Computed values

| crystal | symmetry | case | functional | remark | result |
|---|---|---|---|---|---|
| β-quartz silicon dioxide | - | +0.75% uniaxial deformation along [1-100] | PET-OMAD-S (machine-learned potential) | - | strain energy 0.303 meV/atom; uniaxial tensile stress (negative in compression) 0.926 GPa |
| rhombohedral GaO3Sc | R3c, no. 161 | with the lattice vectors of InGaO3 | PBEsol | - | minimum optical phonon frequency ω_min at the Γ point (imaginary modes negative) 150.8 cm^-1 |
| thortveitite-type indium disilicate | - | under biaxial strain of -1.5% in the (100) plane | PET-OMat-S (machine-learned potential) | - | strain energy 3.858 meV/atom; mean in-plane stress (negative in compression) -3.382 GPa |
| orthorhombic MgO4Zn3 | Pmm2, no. 25 | - | revPBE | - | conduction-band effective mass 0.23 mₑ |
| PbZn3Se2Te2 | Cm | +2.4% biaxial strain in the (010) plane | SevenNet-l3i5+D3(BJ) (machine-learned potential) | - | average volume per atom 29 Å^3/atom |
| PbSiGe2 | Ima2 | Ima2 order | r2SCAN | doubtful: it includes the strain energy of another functional's geometry | total energy with respect to the P-4m2-ordered phase 12.43 meV/atom |
| rhombohedral CHfNTa | R3m, no. 160 | - | LDA | - | E_f -1.4 eV atom⁻¹ |
| monoclinic Ag2Li | P2/m, no. 10 | - | SevenNet-l3i5 (machine-learned potential) | - | G_VRH 16.75 GPa; Young's modulus (Voigt–Reuss–Hill average) 45.75 GPa |